Task: estimate the harmonic transition-state theory on rev-vdW-DF2 result for CH3C(CH)O* dissociation into CH3CO* and CH* on Pt(111) (remark: this method missed its lab check on barriers).
Answer: log10 of the forward rate constant in s⁻¹ (200 °C) 4.8, log10 of the forward rate constant in s⁻¹ (300 °C) 6.2, log10 of the forward rate constant in s⁻¹ (400 °C) 7.1 and log10 of the backward rate constant in s⁻¹ (300 °C, per site at unit coverages) 0.3

Task: estimate the RPBE on rescaled rev-vdW-DF2 geometries result for interstitial H in the Ru(10-10) subsurface (H adlayer at 14.4 at./nm² (10 at./cell), most weakly held atom buried at its energetically preferred site 2.15–4.3 Å down, rest of the layer still on the surface) (remark: the same calculation in rev-vdW-DF2 missed its lab check on pure metals).
Answer: energy relative to H on the surface 0.68 eV

Q: What does r²SCAN+rVV10 give for the band of the scissor of GeH2 bonded to two Ge (mixed with the scissor of GeH2 bonded to Ge; one mode per cell) at the reacting site after the step Ge2H6(g) → Ge2H5* + H* (at the two atoms of one dimer (bare Ge and bare Ge)) on pristine Si(001)(2×1) (simulation cell of 2.4 nm²) (remark: not checked against measurements; the product may have lower forms)?
A: The infrared intensity (per cell, field normal to the surface) is 42 km/mol.

Q: What does HSE06 on r²SCAN geometries give for an O atom (bonded to 1 In and 2 Ga; 3.60 Å from the defect) at an O vacancy with one H 3.4 Å away (charge -1; as H on metal; the missing O was bonded to 3 In and 1 Zn; the metals nearest to the vacant site are Ga at 1.6 Å, In at 1.7 Å, In at 2.4 Å, Zn at 3.0 Å and In at 3.6 Å) in amorphous InGaZnO_x (In/Ga/Zn molar ratio 2/1/1) (remark: such values missed their lab check; a learned potential made the glass; metals trap two of the electrons, and in HSE06 such forms are almost never as stable as charge +1)?
A: The quadrupole coupling C_Q of ¹⁷O is 6.21 MHz.

Q: What does HSE give for a pair made of Hf on the Al site and Sc on the Al site in wurtzite aluminum nitride [P6_3mc] (charge -1, spin 1, about Cs symmetry, nucleus: Al with 4 N at 1.87 to 1.92 Å, 4.63 Å from the atom with the most spin) (remark: the sign means little, as η is near 1)?
A: The quadrupole coupling eQVzz/h of ²⁷Al is -1.64 MHz and the field-gradient asymmetry η is 0.97.

Q: What does HSE06 ΔSCF on r²SCAN+rVV10 geometries give for a C atom (bonded to 3 C and Ru; one of 2 alike) of intact adsorbed Ru(EtCp)2 on hydroxylated (-111) surface of monoclinic ZrO2 with 4.5 bridging OH groups per nm² (adsorbate coverage of 0.75 per nm²) (remark: not checked against measurements)?
A: The core-level C 1s binding-energy shift (relative to C bonded to 3 C and Ru in gaseous Ru(EtCp)2) is -0.37 eV.

Q: What does DD-r²SCAN give for C at an interstitial site in alpha-alumina (energetically preferred configuration in each charge state) (remark: a doubtful state; not checked against measurements)?
A: The lowest principal value of the elastic dipole (positive if it expands the crystal) (charge -2, Fermi level at the valence band top) is 3.6 eV, the middle principal value of the elastic dipole (positive if it expands the crystal) (charge -2, Fermi level at the valence band top) is 34.6 eV and the highest principal value of the elastic dipole (positive if it expands the crystal) (charge -2, Fermi level at the valence band top) is 40.2 eV.

Q: What does r²SCAN give for wurtzite Al0.67Sc0.33N with Y on 16.7% of the cation sites ((0001) film at 0% biaxial strain, one quasi-random Al24Sc16Y8N48 cell, uniform polarization reversal through the layered hexagonal structure) (remark: not checked against measurements)?
A: The switching barrier is 187.8 meV per formula unit and the energy of the reversed state relative to the start, with the dopants left in place is -0.8 meV per formula unit.